First-principles data

GGA-PBE run on GaInPSb (R3m) finished: volume per atom = 28.4 Å³ per atom
GGA-PBE run on Pt3Al (P4/mbm), Sn substituting for Al, 12.5% Sn (remark: doubtful: the average over energy may be far from the value at the Fermi level itself, and can even change the other way) finished: DOS within ~0.4 eV of EF = 0.504 states/eV per atom
PW91 run on AgCl₄In (C2/m), 2D sheet, 1 ML finished: electron affinity χ = 4.50 eV
PBE0@PBE run on MoSe₂Te₂W (Pm), 2D sheet, 3-layer-thick film finished: theoretical band-gap energy = 2.11 eV
PBE+D3(BJ) run on InSSbTe₂ (R3m), 2D sheet, 3-layer-thick film (remark: doubtful) finished: valence band maximum below the vacuum level = 5.13 eV
GGA-PBEsol run on ordered Ta₀.₅Nb₀.₅C (P4/mmm), neutral vacant niobium site, 32 atoms per supercell, pure elements as reference finished: defect formation energy = 4.88 eV
HSE06 hybrid DFT run on wurtzite cadmium oxide (P6₃mc), (101̄0) face, t_film = 15.7 Å finished: theoretical band-gap energy = 1.18 eV; vs measured: bulk CdO (Fm-3m): optical gap 2.2 eV
GGA-PBEsol run on O3-NaO₂Sc, neutral vacant scandium site, 28 atoms per supercell, pure elements as reference finished: defect formation energy = 13.32 eV
PET-MAD-S 1.6 (machine-learned potential) run on Pt₄SSe₆Te (Pm) (remark: doubtful: it includes the strain energy of another functional's geometry) finished: formation energy from the elements = -0.42 eV atom⁻¹
GGA-PBEsol run on δ-hafnium nitride, vanadium on the hafnium site, 1 out of 16 finished: DOS within ~0.4 eV of EF = 0.299 states/eV per atom
GGA-PBEsol run on Si₈TaW₃ (Fmmm), arsenic on the silicon site (next to 5 Si and 5 W), 1 out of 16 (remark: doubtful: it includes the strain energy of another functional's geometry) finished: substitutional energy = 0.88 eV
DFT-LDA run on NiAs-type SnCu (P63/mmc), (10-10) surface, 10.7 Å film (remark: doubtful) finished: DOS within ~0.2 eV of EF = 0.418 states/eV per atom